ScYSe3 [P2_1/m], at the lattice parameters of ScBiSe3 by r²SCAN => VRH shear modulus G 19.40 GPa, Hill Young's modulus E_H 48.70 GPa, Voigt-Reuss-Hill Poisson ratio ν_VRH 0.255, isotropic aggregate V_P 3.683 km/s, polycrystalline transverse sound velocity 2.112 km/s
TaNb5C6 [Amm2] by PET-OMat-S (machine-learned potential) => VRH shear modulus G 85.12 GPa, Hill Young's modulus E_H 230.8 GPa, Voigt-Reuss-Hill Poisson ratio ν_VRH 0.356, isotropic aggregate V_P 6.700 km/s, polycrystalline transverse sound velocity 3.171 km/s, Debye temperature Θ_D from the average sound velocity 467.5 K
YbLa2O4I [P4/mmm] by r²SCAN => VRH shear modulus G 27.79 GPa, Hill Young's modulus E_H 71.46 GPa, elastic constant C11 140.6 GPa, elastic constant C12 45.45 GPa, elastic constant C13 26.36 GPa, elastic constant C33 65.11 GPa
NiCu2Al4 [Cmmm] by MACE-MPA-0 (machine-learned potential) => VRH shear modulus G 63.86 GPa, Hill Young's modulus E_H 164.3 GPa, Voigt-Reuss-Hill Poisson ratio ν_VRH 0.286, isotropic aggregate V_P 6.535 km/s, polycrystalline transverse sound velocity 3.578 km/s, Debye temperature Θ_D from the average sound velocity 493.2 K
MnCoIn [I4mm] by PET-OMat-S (machine-learned potential) => VRH shear modulus G 51.18 GPa, Hill Young's modulus E_H 132.9 GPa, elastic constant C11 151.1 GPa, elastic constant C12 85.35 GPa, elastic constant C13 93.77 GPa, elastic constant C33 138.2 GPa
KLaTe4 [P4/nbm] by PET-OMat-S (machine-learned potential) => VRH shear modulus G 12.62 GPa, Hill Young's modulus E_H 32.10 GPa, elastic constant C11 46.05 GPa, elastic constant C12 27.25 GPa, elastic constant C13 10.76 GPa, elastic constant C33 31.34 GPa
TiSi3C4 [Amm2] by MACE-MPA-0 (machine-learned potential) => VRH shear modulus G 83.77 GPa, Hill Young's modulus E_H 218.5 GPa, Voigt-Reuss-Hill Poisson ratio ν_VRH 0.304, isotropic aggregate V_P 9.440 km/s, polycrystalline transverse sound velocity 5.009 km/s, Debye temperature Θ_D from the average sound velocity 744.9 K
Nb3W2 [C2/m], on the lattice of V3W2 by PET-OMat-S (machine-learned potential) => VRH shear modulus G 107.8 GPa, Hill Young's modulus E_H 299.5 GPa, Voigt-Reuss-Hill Poisson ratio ν_VRH 0.390, isotropic aggregate V_P 6.346 km/s, polycrystalline transverse sound velocity 2.700 km/s, Debye temperature Θ_D from the average sound velocity 372.4 K
MoTi4N5 [I4/mmm] by SevenNet-0 (machine-learned potential) => VRH shear modulus G 105.4 GPa, Hill Young's modulus E_H 280.4 GPa, elastic constant C11 413.6 GPa, elastic constant C12 276.5 GPa, elastic constant C13 130.0 GPa, elastic constant C33 575.4 GPa
AgCuPS4 [I-4] by MACE-MPA-0 (machine-learned potential) => VRH shear modulus G 9.55 GPa, Hill Young's modulus E_H 25.85 GPa, elastic constant C11 40.00 GPa, elastic constant C12 20.78 GPa, elastic constant C13 27.17 GPa, elastic constant C33 33.85 GPa
La3Ru2Pb3 [C2/m] by PET-OMat-S (machine-learned potential) => VRH shear modulus G 27.52 GPa, Hill Young's modulus E_H 71.94 GPa, Voigt-Reuss-Hill Poisson ratio ν_VRH 0.307, isotropic aggregate V_P 3.240 km/s, polycrystalline transverse sound velocity 1.710 km/s, Debye temperature Θ_D from the average sound velocity 188.9 K
MgHg2ZnTe4 [P-4m2], at the lattice parameters of CdHg2ZnTe4 by GGA-PBEsol => VRH shear modulus G 14.90 GPa, Hill Young's modulus E_H 39.82 GPa, elastic constant C11 65.67 GPa, elastic constant C12 22.25 GPa, elastic constant C13 34.21 GPa